Task: estimate the r2SCAN+rVV10 result for wurtzite AlN containing 16.7 at.% scandium relative to total cations (0% biaxially strained (0001) film, disorder represented by a single Al40Sc8N48 SQS, concerted polarization flip through the flat-layered hexagonal structure).
Answer: spontaneous polarization Ps (half the switched charge along c) 123.5 μC/cm², mean anion–cation relative displacement 1.128 angstrom and effective charge of an anion over its travel -2.99 e

Task: estimate the DFT (PBEsol) result for wurtzite GaN containing 8.33 at.% scandium relative to total cations (zero pressure, single Ga44Sc4N48 SQS realization, uniform (no nucleation or domain walls) switching through the layered hexagonal structure).
Answer: spontaneous polarization Ps (half the switched charge along c) 130.1 μC/cm²

Q: What does r2SCAN+rVV10 give for wurtzite GaN containing 50 at.% yttrium relative to total cations (zero pressure, single Ga24Y24N48 SQS realization, uniform (no nucleation or domain walls) switching through the layered hexagonal structure)?
A: The spontaneous polarization Ps (half the switched charge along c) is 82.8 μC/cm², the mean anion–cation relative displacement is 0.955 angstrom and the effective charge of an anion over its travel is -3.10 e.

Task: estimate the DFT-LDA result for wurtzite ZnO with Mg on 66.7% of the cation sites (stress-free, one quasi-random Mg32Zn16O48 cell, uniform polarization reversal through the layered hexagonal structure).
Answer: spontaneous polarization Ps (half the switched charge along c) 79.9 μC/cm²

Task: estimate the r2SCAN+rVV10 result for wurtzite GaN containing 16.7 at.% gadolinium relative to total cations (-3% biaxially strained (0001) film, disorder represented by a single Ga40Gd8N48 SQS, concerted polarization flip through the flat-layered hexagonal structure).
Answer: spontaneous polarization Ps (half the switched charge along c) 134.7 μC/cm², mean anion–cation relative displacement 1.391 angstrom and effective charge of an anion over its travel -2.87 e

Task: estimate the DFT (PBEsol) result for wurtzite Al0.75Sc0.25N containing 2.08 at.% gadolinium relative to total cations (zero pressure, single Al35Sc12GdN48 SQS realization, uniform (no nucleation or domain walls) switching through the layered hexagonal structure).
Answer: spontaneous polarization Ps (half the switched charge along c) 114.8 μC/cm²

Q: What does DFT-LDA give for orthorhombic Pca21 ZrO2 in which Y takes 12.5% of the metal sites by filling one adjacent metal plane after another normal to the a axis and 3.12% of the O atoms are removed to balance the charge (Zr28Y4O62 cell at zero stress, coherent polarization reversal via the tetragonal structure) (remark: the polar phase is strongly distorted; includes an atom's hop to another site)?
A: The spontaneous polarization Ps (half the switched charge along c) is 31.8 μC/cm².

Q: What does DFT (PBEsol) give for wurtzite GaN with B on 4.17% of the cation sites ((0001) film at -3% biaxial strain, one quasi-random Ga46B2N48 cell, uniform polarization reversal through the layered hexagonal structure)?
A: The spontaneous polarization Ps (half the switched charge along c) is 149.0 μC/cm².

Task: estimate the DFT-LDA result for wurtzite GaN containing 16.7 at.% yttrium relative to total cations (-2% biaxially strained (0001) film, disorder represented by a single Ga40Y8N48 SQS, concerted polarization flip through the flat-layered hexagonal structure).
Answer: spontaneous polarization Ps (half the switched charge along c) 132.7 μC/cm²

Task: estimate the DFT-LDA result for wurtzite Al0.75Sc0.25N containing 16.7 at.% gallium relative to total cations (-2% biaxially strained (0001) film, disorder represented by a single Al28Sc12Ga8N48 SQS, concerted polarization flip through the flat-layered hexagonal structure).
Answer: spontaneous polarization Ps (half the switched charge along c) 131.7 μC/cm²

Task: estimate the DFT-LDA result for polar orthorhombic (Pca21) HfO2 ((111) film at -1% biaxial strain, uniform polarization reversal with the polar and spacer layers swapping roles) (remark: not checked against measurements).
Answer: spontaneous polarization Ps (half the switched charge along c) 58.8 μC/cm²

Q: What does DFT-LDA give for wurtzite AlN containing 33.3 at.% scandium relative to total cations (-3% biaxially strained (0001) film, disorder represented by a single Al32Sc16N48 SQS, concerted polarization flip through the flat-layered hexagonal structure)?
A: The spontaneous polarization Ps (half the switched charge along c) is 129.6 μC/cm².

Task: estimate the r2SCAN meta-GGA result for wurtzite Al0.67Sc0.33N containing 8.33 at.% gallium relative to total cations (-1% biaxially strained (0001) film, disorder represented by a single Al28Sc16Ga4N48 SQS, concerted polarization flip through the flat-layered hexagonal structure).
Answer: spontaneous polarization Ps (half the switched charge along c) 118.3 μC/cm²

Q: What does DFT-LDA give for wurtzite Ga0.75Sc0.25N with B on 16.7% of the cation sites (stress-free, one quasi-random Ga28Sc12B8N48 cell, uniform polarization reversal through the layered hexagonal structure)?
A: The spontaneous polarization Ps (half the switched charge along c) is 125.7 μC/cm².

Task: estimate the r2SCAN meta-GGA result for wurtzite AlN with 25% B on the cation sublattice, the B atoms filling neighboring basal planes in turn (Al36B12N48 cell at zero stress, uniform ferroelectric switching through the h-BN-like structure).
Answer: spontaneous polarization Ps (half the switched charge along c) 147.4 μC/cm²

Task: estimate the r2SCAN+rVV10 result for orthorhombic Pca2₁ Hf0.5Zr0.5O2 (film orientation (111), biaxial strain +1%, one Hf16Zr16O64 SQS, switching path: uniform, polar ↔ spacer layer swap) (remark: not checked against measurements).
Answer: spontaneous polarization Ps (half the switched charge along c) 51.4 μC/cm² and out-of-plane component of the spontaneous polarization (Ps) 29.6 μC/cm²